Computed values

crystal & functional & remark & result \\
\hline
single Co adatom at a close-packed step on vicinal Ir(100) & DFT-PBEsol & the same calculation in r2SCAN+rVV10 missed its lab check on barriers & migration barrier on the upper terrace, by hopping 0.971 eV; step-edge diffusion barrier (hopping along the step's foot) 0.917 eV; activation energy for hopping down over the step edge, starting at the upper edge 1.264 eV; Ehrlich–Schwoebel barrier for hopping (step-descent saddle energy minus terrace saddle energy) 0.337 eV; activation energy for step descent via the exchange mechanism, starting at the upper edge 1.586 eV; Ehrlich–Schwöbel barrier via atomic exchange (saddle-point energy at the step minus that on the terrace) 0.659 eV \\
isolated Sb(ads) at step B (triangular microfacet) of Ti(0001) & r2SCAN+rVV10 & this method missed its lab check on barriers & migration barrier on the upper terrace, by hopping 0.112 eV; step-edge diffusion barrier (hopping along the step's foot) 0.280 eV; activation energy for hopping down over the step edge, starting at the upper edge 1.012 eV; Ehrlich–Schwoebel barrier for hopping (step-descent saddle energy minus terrace saddle energy) 0.720 eV; activation energy for step descent via the exchange mechanism, starting at the upper edge 0.170 eV; Ehrlich–Schwöbel barrier via atomic exchange (saddle-point energy at the step minus that on the terrace) -0.122 eV \\
isolated Mg(ads) at step B (triangular microfacet) of Pt(111) & DFT-PBEsol & the same calculation in r2SCAN+rVV10 missed its lab check on barriers & migration barrier on the upper terrace, by hopping 0.130 eV; step-edge diffusion barrier (hopping along the step's foot) 0.237 eV; activation energy for hopping down over the step edge, starting at the upper edge 0.471 eV; Ehrlich–Schwoebel barrier for hopping (step-descent saddle energy minus terrace saddle energy) 0.412 eV; activation energy for step descent via the exchange mechanism, starting at the upper edge 0.840 eV; Ehrlich–Schwöbel barrier via atomic exchange (saddle-point energy at the step minus that on the terrace) 0.781 eV \\
a single Ti adatom at an A step (with a square microfacet) of Hf(0001) & r2SCAN+rVV10 & this method missed its lab check on barriers; the slab's magnetism may be an artefact & migration barrier on the upper terrace, by hopping 0.218 eV; step-edge diffusion barrier (hopping along the step's foot) 0.422 eV; activation energy for hopping down over the step edge, starting at the upper edge 1.433 eV; Ehrlich–Schwoebel barrier for hopping (step-descent saddle energy minus terrace saddle energy) 1.215 eV; activation energy for step descent via the exchange mechanism, starting at the upper edge 0.822 eV; Ehrlich–Schwöbel barrier via atomic exchange (saddle-point energy at the step minus that on the terrace) 0.603 eV \\
one Mn adatom at the A step of Ag(111), the step with a square microfacet & RPBE & the same calculation in r2SCAN+rVV10 missed its lab check on barriers; the adatom is metastable, as it's lower once it enters or rearranges the surface & migration barrier on the upper terrace, by hopping 0.043 eV; step-edge diffusion barrier (hopping along the step's foot) 0.298 eV; activation energy for hopping down over the step edge, starting at the upper edge 0.334 eV; Ehrlich–Schwoebel barrier for hopping (step-descent saddle energy minus terrace saddle energy) 0.312 eV; activation energy for step descent via the exchange mechanism, starting at the upper edge 0.116 eV; Ehrlich–Schwöbel barrier via atomic exchange (saddle-point energy at the step minus that on the terrace) 0.094 eV \\
one Pd adatom at the A step of Au(111), the step with a square microfacet & DFT-PBEsol & the same calculation in r2SCAN+rVV10 missed its lab check on barriers & migration barrier on the upper terrace, by hopping 0.142 eV; step-edge diffusion barrier (hopping along the step's foot) 0.649 eV; activation energy for hopping down over the step edge, starting at the upper edge 0.599 eV; Ehrlich–Schwoebel barrier for hopping (step-descent saddle energy minus terrace saddle energy) 0.368 eV; activation energy for step descent via the exchange mechanism, starting at the upper edge 0.221 eV; Ehrlich–Schwöbel barrier via atomic exchange (saddle-point energy at the step minus that on the terrace) -0.010 eV \\
a single Al adatom at a B step (with a triangular microfacet), with W in every second site of its edge, of Al(111) & r2SCAN+rVV10 & this method missed its lab check on barriers; the added element's arrangement is assumed & migration barrier on the upper terrace, by hopping 0.007 eV; step-edge diffusion barrier (hopping along the step's foot) 0.976 eV; activation energy for hopping down over the step edge, starting at the upper edge 0.097 eV; Ehrlich–Schwoebel barrier for hopping (step-descent saddle energy minus terrace saddle energy) -0.428 eV \\
a single Ag adatom at an A step (with a square microfacet) of Os(0001) & r2SCAN+rVV10 & this method missed its lab check on barriers & migration barrier on the upper terrace, by hopping 0.099 eV; step-edge diffusion barrier (hopping along the step's foot) 0.372 eV; activation energy for hopping down over the step edge, starting at the upper edge 0.203 eV; Ehrlich–Schwoebel barrier for hopping (step-descent saddle energy minus terrace saddle energy) 0.093 eV \\